DFT results

gaseous Ni(CO)2(NCMe), name: (acetonitrile)dicarbonylnickel by ωB97M-V//ωB97X-D3(BJ) => Ni 3d character of the orbital vacated on vertical ionization 73 %, C 2p character of the orbital vacated on vertical ionization 11 %, C 2s character of the orbital vacated on vertical ionization 6 %, O 2p character of the orbital vacated on vertical ionization 4 %, proportion of the orbital vacated on vertical ionisation lying outside the occupied shells of the free atoms 5 %, √⟨r²⟩ of the orbital emptied upon vertical ionization 1.4 angstrom
gaseous Ni(O2CH)2, name: bis(formato)nickel by ωB97M-V//ωB97X-D3(BJ) (remark: a ground state's spin is unsure) => Ni 3d character of the orbital vacated on vertical ionization 92 %, O 2p character of the orbital vacated on vertical ionization 8 %, √⟨r²⟩ of the orbital emptied upon vertical ionization 0.9 angstrom
gaseous Ni(CO)2(SMe2), name: dicarbonyl(dimethyl sulfide)nickel by ωB97M-V//ωB97X-D3(BJ) => Ni 3d character of the orbital vacated on vertical ionization 83 %, Ni 4s character of the orbital vacated on vertical ionization 4 %, C 2p character of the orbital vacated on vertical ionization 4 %, √⟨r²⟩ of the orbital emptied upon vertical ionization 1.1 angstrom
gaseous NiCl2(cod), name: dichloro(1,5-cyclooctadiene)nickel by ωB97M-V//ωB97X-D3(BJ) => Ni 3d character of the orbital vacated on vertical ionization 50 %, Cl 3p character of the orbital vacated on vertical ionization 46 %, √⟨r²⟩ of the orbital emptied upon vertical ionization 1.8 angstrom
gaseous NiOF, name: fluorooxonickel by ωB97M-V//ωB97X-D3(BJ) => Ni 3d character of the orbital vacated on vertical ionization 100 %, √⟨r²⟩ of the orbital emptied upon vertical ionization 0.7 angstrom
gaseous Ni(C2H4)(CO)2, name: dicarbonyl(ethylene)nickel by ωB97M-V//ωB97X-D3(BJ) => Ni 3d character of the orbital vacated on vertical ionization 90 %, Ni 4s character of the orbital vacated on vertical ionization 7 %, √⟨r²⟩ of the orbital emptied upon vertical ionization 0.8 angstrom
gaseous NiCp, name: (cyclopentadienyl)nickel by ωB97M-V//ωB97X-D3(BJ) => Ni 3d character of the orbital vacated on vertical ionization 64 %, C 2p character of the orbital vacated on vertical ionization 32 %, √⟨r²⟩ of the orbital emptied upon vertical ionization 1.4 angstrom
gaseous NiCl(OH), name: chloro(hydroxo)nickel by ωB97M-V//ωB97X-D3(BJ) => Ni 3d character of the orbital vacated on vertical ionization 78 %, Ni 4s character of the orbital vacated on vertical ionization 14 %, Cl 3p character of the orbital vacated on vertical ionization 5 %, √⟨r²⟩ of the orbital emptied upon vertical ionization 1.0 angstrom
gaseous Ni(acac), name: (acetylacetonato)nickel by ωB97M-V//ωB97X-D3(BJ) => Ni 3d character of the orbital vacated on vertical ionization 85 %, Ni 4s character of the orbital vacated on vertical ionization 13 %, √⟨r²⟩ of the orbital emptied upon vertical ionization 0.9 angstrom
gaseous Ni(PF3)2, name: bis(trifluorophosphine)nickel by ωB97M-V//ωB97X-D3(BJ) => Ni 3d character of the orbital vacated on vertical ionization 92 %, Ni 4s character of the orbital vacated on vertical ionization 6 %, √⟨r²⟩ of the orbital emptied upon vertical ionization 0.8 angstrom